crystal  space group  system  theory  remark  result  lab value
Mg2GeSiP4  I-4  -  GGA-PBEsol  -  elastic constant C13 61.09 GPa; elastic constant C33 77.94 GPa; elastic constant C44 46.87 GPa; Poisson's ratio (Hill average) 0.311; longitudinal speed of sound in a polycrystal 6.518 km/s; transverse speed of sound in a polycrystal 3.411 km/s  -
Rb2BaSnI6  R3  -  SG4  -  calculated band gap 2.82 eV  -
Sr2IrZn  Amm2  -  r²SCAN  -  electron-phonon coupling constant λ 0.212; electrons' mean free path at 300 K 10.71 nm  -
lithium metatitanate  Cmmm  constrained to the Li2ZrO3 lattice  GGA-PBEsol  without LO-TO splitting  top optical phonon 590 cm-1  -
Hf2V2N3  I4/mmm  -  HSE  -  calculated band gap 0.00 eV  -
Ga2SbB2P5  Cm  -  HSE  -  volume 20.0 Å³/atom  -
MoTiSiGe3  C2  -  GGA-PBEsol  -  density of states within about 0.2 eV of the Fermi level 0.497 states/eV per atom; shear modulus (Hill average) 99.50 GPa; Young's modulus (Hill average) 246.0 GPa; Poisson's ratio (Hill average) 0.236; longitudinal speed of sound in a polycrystal 6.279 km/s; transverse speed of sound in a polycrystal 3.689 km/s  -
ScZn3AlO6  R3m  -  r2SCAN+D3(BJ)-ATM  -  energy of formation -2.53 eV/atom  -
PdAl2F6  Fm-3m  -  GGA-PBEsol  -  energy of formation -1.23 eV/atom  -
CaNi2Si2N  I4/mmm  -  r²SCAN  -  density of states within about 0.2 eV of the Fermi level 0.302 states/eV per atom  -
manganese hexafluorotitanate  Fm-3m  +2% strain along [111], no Poisson relaxation  r²SCAN  without LO-TO splitting  top optical phonon 626 cm-1  -
RaCaSe2  R-3m  -  GGA-PBEsol  -  bulk modulus 43 GPa  -
WSnS2Te2  C2  -  B3LYP  -  calculated band gap 2.15 eV  -
indium nitride  F-43m  (110) plane strained biaxially by -4.5%  r²SCAN  -  calculated band gap 0.00 eV  unstrained InN (zincblende, F-43m): band gap = 0.61 eV (direct)
Mg2ZrIn  P4/mmm  -  optB88-vdW  -  volume 23.2 Å³/atom  -
Gd2MnFe2  Immm  at 2.5 GPa  GGA-PBEsol  -  net moment 2.62 μB/atom  -
IrRu7  Fm-3m  -  PET-MAD-S 1.6 (machine-learned potential)  without LO-TO splitting  top optical phonon 182 cm-1  -
ilmenite-type sodium niobate  R-3  -  PBEsol+DMFT  -  largest lasting moment of a d shell in the paramagnet 0.014 μB; largest instantaneous moment of a d shell 1.363 μB  -
ordered In0.2Ga0.4Al0.4N  R3m  -  TM  -  hole mass (harmonic mean over directions) 0.552 m_e  -
ordered RbCd0.5Zn0.5F3  Fm-3m  -  GAM  -  volume 16.4 Å³/atom  -
ordered ZnYCuAs1.5P0.5  Cm  (001) plane strained biaxially by -2%  r2SCANh+SOC  -  volume 18.6 Å³/atom  -
SrAuZnSi2  I-4m2  -  HSE  -  lowest optical phonon at the zone centre (negative if imaginary) 64.99 cm⁻¹  -
K3Na3SbAs2H3  R3  -  HSE  -  calculated band gap 1.45 eV  -
SrRuFeGe2  F222  -  GGA-PBEsol  -  net moment 0.31 μB/atom  -
La2ScAlO6  P-6m2  -  r2SCAN+D3(BJ)-ATM  without LO-TO splitting  top optical phonon 707 cm-1  -
Al4NSb3  I-42m  +4.5% uniaxial strain along [110], other dimensions held  MACE-MPA-0 (machine-learned potential)  without LO-TO splitting  top optical phonon 471 cm-1  -
Cr7Ge  Pm-3  -  r²SCAN  -  volume 11.7 Å³/atom  -
Pt3O8  R-3  -  r2SCAN-L  -  volume 10.8 Å³/atom  -
K2HgSiS4  I-42m  -  WC  -  volume 27.7 Å³/atom  -
In4Bi3Se  I-42m  -  SevenNet-0 (machine-learned potential)  -  volume 38.4 Å³/atom  -
BaSr2Y4O9  R3  -  GGA-PBEsol  -  elastic constant C44 36.83 GPa; highest zone-centre vibration of the computed cell 632.7 cm⁻¹; energy of mixing from Sr3Y4O9 and Ba3Y4O9 in the R3 structure 1.301 meV/atom; Poisson's ratio (Hill average) 0.316; longitudinal speed of sound in a polycrystal 5.888 km/s; transverse speed of sound in a polycrystal 3.053 km/s  -
Ti2CuAl  Pmmm  -  EAM (force field)  doubtful: it relaxed to a cell whose proportions differ from the given one's by over 8%  shear modulus (Hill average) 33.42 GPa; Young's modulus (Hill average) 90.37 GPa; Poisson's ratio (Hill average) 0.352; longitudinal speed of sound in a polycrystal 5.511 km/s; transverse speed of sound in a polycrystal 2.634 km/s; elastic Debye temperature 349.6 K  -